First-principles data

InAsF6(11-20) slab [R-3, No. 148], slab thickness = 3.8 Å
functional: HISS+SOC
EA: 2.87 eV

ordered WS1.5Te0.5, Se_S (site 2 of 3) in a sheet, 8.33% Se substitution
functional: GGA-PBEsol
remark: doubtful
EA: 4.26 eV

HfSeTe [Cm, No. 8], ultrathin sheet, layer count 2
functional: r²SCAN
EA: 4.83 eV

Sc2MoO6 [P42/mnm], (001) surface, 9.3 Å film
functional: r²SCAN
EA: 2.70 eV

Li3LaAs2 [P-3m1], (10-10) surface, 7.5 Å film
functional: HSE12s
EA: 3.05 eV

LaHBr2 [P63/mmc, No. 194], ultrathin sheet, number of layers: 1
functional: HSEsol
EA: 2.81 eV

h-BN [P63/mmc], sheet, 3 layers
functional: DFT-LDA
EA: 1.95 eV
measured: BN (cubic, F-43m): electron affinity -0.3 eV

Rb2CuCl2Br2(001) slab [Cmce, No. 64], slab thickness = 3.6 Å
functional: HSE
EA: 4.15 eV

LiPoO2Br(001) slab [P21/m, No. 11], slab thickness = 14.4 Å
functional: HSEsol
EA: 3.77 eV

Zr2N2O(010) slab [C2/m, No. 12], slab thickness = 8.5 Å
functional: DFT-LDA
EA: 3.56 eV

Mg2Al2Se5 [P-3m1, No. 164], ultrathin sheet, number of layers: 1
functional: rev-vdW-DF2
EA: 3.79 eV

Rb2IrO2F4(110) slab [C2/m, No. 12], slab thickness = 5.2 Å
functional: r²SCAN
EA: 3.91 eV